First-principles data

Formula, System, Functional, Remark, Total Ge 2p BE shift minus its initial-state part (ref. mean line inside defect-free Si₀.₇₅Ge₀.₂₅) [eV]
SiO₂/Si₀.₇₅Ge₀.₂₅(001) strained to Si, Ge atom (bonded to 3 Si at 2.43 to 2.65 Å and 1 Ge at 2.46 Å; 2.0 Å from the defect's centre; 5.8 Å into the Si0.75Ge0.25 from the interface) at a Si vacancy (charge -1; spin moment 1 μB; 4.8 Å into the Si0.75Ge0.25 from the interface) in a stack, PBEsol ΔSCF on HSE06 geometries, atoms' shifts narrowly missed their lab check; one small model of the interface; the alloy is an ordered stand-in, -0.17